Simulation summary

Calculations on ordered Sn1.5Ge1.5P4 (R-3m) with MACE-MPA-0 (machine-learned potential) yield a ΔHf of 0.20 eV per atom.

Calculations on Pb4Au (Ccce) (started as Aea2) with PBEsol yield a ΔHf of -0.03 eV per atom.